Computed values

At the r2SCAN level, substitutional yttrium on the rhodium site in rhodium monosilicide (RhSi) (space group Pnma, no. 62) (chemical potentials bounded by the elemental phases or spontaneous vacancy formation, competing compounds not considered) (remark: not checked against measurements; may not be converged with the cell's size) shows a heat of solution of bulk yttrium at the Rh-rich limit of 2.77 eV and a heat of solution of bulk yttrium at the Si-rich limit of 1.08 eV.
At the r2SCAN+rVV10 level, the reaction Si-O + CH3OH → Si-OCH3 + H-O of one molecule with one Si-O bond in porous carbon-doped oxide (SiCOH) with a methyl-to-silicon ratio of 2:3 (Si$_{27}$C$_{18}$O$_{45}$H$_{54}$ supercell) (reactant complex, for one Si–O bond (1.64 Å, Si–O–Si angle 128°) chosen for a low-lying TS, with 3 O and 1 C around the attacked Si and 2 Si around the leaving O) (remark: the glass is a bond-switching model) shows a net charge on the attacked Si by Bader partitioning of 3.14 e, a q$_{Bader}$(leaving O) of -1.64 e, a q$_{Bader}$(O of the molecule) of -1.17 e and a net atomic charge of the transferred H from Bader analysis of 0.62 e.
According to r2SCAN+rVV10, a top Pd atom (originally bonded to 4 Cl) carrying 1 PEt3 on α-PdCl2(110) (1.55 nm² cell) has a net Bader charge on the Pd atom of 0.47 e, a Q$_{Bader}$(ligands, total) of 0.63 e, a Δz of the Pd atom (positive outward) of 1.07 Å, a bond length from the Pd atom to its nearest bonded surface atom of 2.34 Å and a N$_b$(Pd–surface), remaining of 3.
According to r2SCAN, layered hexagonal AlN alloyed with Li and Ti (8.33% and 16.7% of the cation sublattice, respectively), flat layers imposed (σ = 0, single SQS configuration, Al$_{36}$Ti$_8$Li$_4$N$_{48}$) (remark: not checked against measurements) has an E − E$_{wz}$ of 85.2 meV per formula unit.
According to LAK on r2SCAN geometries, an O atom (bonded to 4 Zn at 1.93 to 2.03 Å) in amorphous Ga-Zn oxide (Ga:Zn = 1:5) (defect-free, quenched sample 4) (remark: such values missed their lab check; a learned potential made the glass; the sign means little, as η is near 1) has a ¹⁷O NMR quadrupolar coupling parameter C_Q of 1.80 MHz.
According to HSE06 on r2SCAN geometries, an O atom (bonded to 2 In, 1 Ga and 1 Zn; 2.69 Å from the defect) at an O vacancy holding one H (charge -1; as H on metal; the missing O was bonded to 1 In, 1 Ga and 1 Zn; nearest metals In at 1.8 Å, Zn at 2.1 Å, Ga at 2.3 Å, In at 3.2 Å and In at 3.3 Å) in amorphous In-Ga-Zn oxide (In:Ga:Zn = 2:3:1) (remark: such values missed their lab check; a learned potential made the glass; it may ionize in a larger cell; metals trap two of the electrons, and in HSE06 such forms are almost never as stable as charge +1; includes a lasting rearrangement of the glass) has a ¹⁷O NMR quadrupolar coupling parameter C_Q of -2.57 MHz.
According to DD-RSH-CAM, substitutional iridium on the boron site in boron nitride (BN) (space group F$\bar{4}$3m, no. 216) (remark: spin-orbit coupling matters here, and is left out; less sure for a partly filled d or f shell) has an E(−1/−2) - E$_{VBM}$ of 6.08 eV and an E$_{CBM}$ - E(−1/−2) of 0.46 eV.
At the HSE06 level, an N dangling bond (backed by three Si) with added F near the interface of Si3N4 on Si(111) (distance from interface 1 into the amorphous Si$_3$N$_4$: 5.1 Å) (remark: one site in one model) shows a spin-only total magnetic moment of the supercell, charge state 0 of 0.00 Bohr magnetons, a shortest interatomic distance from the F atom to a bonded neighbour, N, charge state 0 of 1.402 Å and an IAO partial charge on F (charge state 0) of -0.21 e.
According to PBE0-D3(BJ)//ωB97X-D3(BJ), the vapor-phase conversion of Ni(CH$_3$)Cl and Al(CH$_3$)$_3$ into Ni(CH$_3$)$_2$ and Al(CH$_3$)$_2$Cl by exchange of ligands (remark: not checked against measurements; a ground state's spin is unsure) has a ΔH$_{rxn}$ at 298 K of -2.1 kJ mol⁻¹.
According to HSE06 on r2SCAN geometries, an O atom (bonded to 1 In and 3 Zn; 3.11 Å from the defect) at an O vacancy holding one H (charge +1; as H on metal; the missing O was bonded to 1 In and 3 Zn; nearest metals Zn at 2.0 Å, In at 2.2 Å, Zn at 2.3 Å, In at 3.0 Å and Zn at 3.1 Å) in amorphous In-Zn oxide (In:Zn = 1:1) (remark: such values missed their lab check; a learned potential made the glass; includes a lasting rearrangement of the glass) has a ¹⁷O NMR quadrupolar coupling parameter C_Q of 2.90 MHz.
According to r2SCAN + transition-state theory, H at an interstitial site in amorphous In-Sn oxide (In:Sn = 9:1 at. ratio) (independent structural model 6 with 153 atoms) (remark: a learned potential made the glass; the activation energy is too high, to judge by measurements on In-Ga-Zn oxides) has a log10 D (cm²/s) at 100 °C, q = +1 of -19.5, a log10 D (cm²/s) at 200 °C, q = +1 of -15.8, a log10 D (cm²/s) at 300 °C, q = +1 of -13.3 and a log10 D (cm²/s) at 400 °C, q = +1 of -11.6.
At the r2SCAN level, tungsten monocarbide (WC) (space group P$\bar{6}$m2, no. 187) (structure type WC, tensile axis ∥ [0001], other σ$_{ij}$ = 0) (remark: past the first instability in r2SCAN) shows a strain perpendicular to both the pulling direction and [2$\bar{1}$$\bar{1}$0] at 15% axial extension of -2.1 %, a strain perpendicular to both the pulling direction and [2$\bar{1}$$\bar{1}$0] at 17.5% axial extension of -2.4 %, a strain perpendicular to both the pulling direction and [2$\bar{1}$$\bar{1}$0] at 20% axial extension of -2.7 %, a strain perpendicular to both the pulling direction and [2$\bar{1}$$\bar{1}$0] at 22.5% axial extension of -3.1 %, a strain perpendicular to both the pulling direction and [2$\bar{1}$$\bar{1}$0] at 25% axial extension of -3.5 % and a strain perpendicular to both the pulling direction and [2$\bar{1}$$\bar{1}$0] at 27.5% axial extension of -3.9 %.